Simulation summary

Hᵢ migration in Ti₂CN (I4₁/amd) ((001) in-plane diffusion, the slowest direction, tunnelling not included) was studied in RPBE + harmonic transition-state theory on rescaled r2SCAN geometries and vibrations (remark: not checked against measurements; most of the impurity would be trapped at vacancies, so a measured diffusivity would be lower), where its log10 of the diffusion prefactor D0 in m²/s (400 °C) equals -6.4.